Simulation summary

According to DFT-PBEsol, Al3 As1 Bi3 In1 [No. 8] (-1.2% biaxial strain in the (001) plane) has an atomic volume of 30.3 A^3/atom.